Task: estimate the rSCAN result for arsenic substituting for sulfur (next to 3 Cr) in WCrS2Se2 [P3m1] (1-in-8 replacement) (remark: doubtful: it includes the strain energy of another functional's geometry).
Answer: substitutional energy 1.43 eV

Q: What does vdW-DF-cx give for Hg substituting for Cd (site 2 of 3) in BaCd11 [I41/amd] (1 in 22) (remark: doubtful: it includes the strain energy of another functional's geometry)?
A: The substitutional energy is -0.03 eV.

Q: What does PET-OMat-S (machine-learned potential) give for silver substituting for copper (site 2 of 2) in Ni3Cu3Sn2 [Pmm2] (1-in-12 replacement)?
A: The substitutional energy is 0.45 eV.

Q: What does r2SCAN give for iron substituting for copper in TiCuAl4 [Cmmm] (1-in-4 replacement) (remark: doubtful: it includes the strain energy of another functional's geometry)?
A: The substitutional energy is -0.32 eV.

Task: estimate the PET-OMat-S (machine-learned potential) result for Zn substituting for Cu in delafossite YCuO2 [R-3m] (1 in 7).
Answer: substitutional energy 0.10 eV

Q: What does r2SCAN give for antimony substituting for lead (next to 6 Mg and 6 Pb) in MgPb2 [P-6m2] (1-in-16 replacement) (remark: doubtful: it includes the strain energy of another functional's geometry)?
A: The substitutional energy is 0.01 eV.

Task: estimate the PBE result for lead substituting for indium in CuInSSe [P3m1] (1-in-9 replacement).
Answer: substitutional energy 0.17 eV

Task: estimate the LDA result for carbon substituting for germanium (next to 2 Si and 2 Sn) in SnSi2Ge3 [Cm] ((001)-oriented, in-plane biaxial strain of +2.4%, 1 of 15 sites doped) (remark: doubtful: it includes the strain energy of another functional's geometry).
Answer: substitutional energy 2.09 eV

Q: What does BLYP give for cadmium substituting for magnesium in Mg2VBr6 [P-31m] (1-in-6 replacement) (remark: doubtful: it includes the strain energy of another functional's geometry)?
A: The substitutional energy is 2.16 eV.

Task: estimate the PBE+D3(BJ) result for Br substituting for Se (site 1 of 2) in γ-GaSe [R3m] (under +2% of biaxial strain in the (0001) plane, 1 in 14).
Answer: substitutional energy 0.97 eV

Task: estimate the RPBE result for Sn substituting for In in InGaAl3As5 [R3m] (1 in 4) (remark: doubtful: it includes the strain energy of another functional's geometry).
Answer: substitutional energy 0.92 eV

Task: estimate the rev-vdW-DF2 result for a tantalum substitutional (11-fold site) in Ti [P6/mmm] (1-in-36 replacement) (remark: doubtful: it includes the strain energy of another functional's geometry).
Answer: substitutional energy 0.36 eV

Task: estimate the MACE-MPA-0 (machine-learned potential) result for Sn substituting for Al in chalcopyrite AgAlSe2 [I-42d] (1 in 8).
Answer: substitutional energy 1.68 eV

Q: What does PET-OMAD-S+D3(BJ) (machine-learned potential) give for lead substituting for lithium (site 1 of 2) in Li2NbBiO6 [R3] (1-in-14 replacement)?
A: The substitutional energy is 0.92 eV.

Task: estimate the LDA result for Cr substituting for W in WMoS4 [P-6m2] (1 in 4) (remark: doubtful: it includes the strain energy of another functional's geometry).
Answer: substitutional energy 0.57 eV

Q: What does PBE give for Al substituting for Zn in Mg3ZnO4 [P2/m] (1 in 4)?
A: The substitutional energy is -1.22 eV.

Task: estimate the BLYP result for germanium substituting for gallium (site 2 of 4) in CdGa4As4Se [Cm] (1-in-12 replacement) (remark: doubtful: it includes the strain energy of another functional's geometry).
Answer: substitutional energy 0.84 eV

Q: What does PET-OMat-S (machine-learned potential) give for silver substituting for silicon in ordered Ge0.5Si0.5O2 [Cmmm] (1-in-4 replacement)?
A: The substitutional energy is 9.69 eV.

Q: What does WC give for potassium substituting for sodium in Cs2NaInF6 [Fm-3m] (1-in-4 replacement) (remark: doubtful: it includes the strain energy of another functional's geometry)?
A: The substitutional energy is 0.12 eV.

Task: estimate the r2SCAN result for germanium substituting for phosphorus in KH2PO3Te [Cm] (1-in-4 replacement).
Answer: substitutional energy 1.64 eV

Q: What does r2SCAN give for tantalum substituting for vanadium in Ca3VCAs2 [P-6m2] (1-in-4 replacement) (remark: doubtful: it includes the strain energy of another functional's geometry)?
A: The substitutional energy is -0.08 eV.

Task: estimate the PBE result for gold substituting for zinc in SrPdZnSi2 [I-4m2] (1-in-5 replacement).
Answer: substitutional energy -0.38 eV

Q: What does PBE give for antimony substituting for tin (next to 1 Si and 3 Sn) in ordered Sn0.5Ge0.25Si0.25 [R3m] (1-in-14 replacement)?
A: The substitutional energy is 0.10 eV.

Q: What does PET-OMat-S (machine-learned potential) give for Nb substituting for Mo in Ti2MoSi6 [C222] (1 in 4)?
A: The substitutional energy is -0.04 eV.

Task: estimate the PBE result for nitrogen substituting for arsenic (site 2 of 2) in Ga7As4Sb3 [R3] (1-in-8 replacement).
Answer: substitutional energy 1.31 eV

Task: estimate the PBE result for Se substituting for Sb (next to 2 Ga and 2 In) in InGaSb2 [P1] (1 in 18) (remark: doubtful: it includes the strain energy of another functional's geometry).
Answer: substitutional energy -0.55 eV

Task: estimate the r2SCAN result for antimony substituting for germanium (next to 3 Ge and 1 Si) in ordered Ge0.4Si0.6 [C2/m] (1-in-12 replacement).
Answer: substitutional energy 1.21 eV

Task: estimate the PET-OMAD-S (machine-learned potential) result for aluminum substituting for germanium (next to 1 Ge and 3 Sn) in ordered Ge0.75Sn0.25 [P3m1] (1-in-27 replacement).
Answer: substitutional energy 0.48 eV

Task: estimate the SevenNet-l3i5 (machine-learned potential) result for indium substituting for germanium in ordered Ge0.125Si0.875 [Amm2] (1-in-4 replacement).
Answer: substitutional energy 0.96 eV

Task: estimate the MACE-MPA-0 (machine-learned potential) result for hafnium substituting for titanium in TiSiC2 [R3m] (at a (0001) biaxial strain of -1% (ordered structure's axes), site fraction 1/16).
Answer: substitutional energy 0.42 eV

Task: estimate the optB88-vdW result for As substituting for Se (next to 1 Mo and 2 Ta) in a sheet of TaMoSe4 (1 in 24) (remark: doubtful: it includes the strain energy of another functional's geometry).
Answer: substitutional energy 1.68 eV

Task: estimate the PBEsol result for Re substituting for W (site 2 of 2) in WMoSi4 [P2] (1 in 6).
Answer: substitutional energy 0.64 eV